- orthorhombic La₂Pd₂Pt (space group Immm, No. 71): DFT-r2SCAN K_0 90 GPa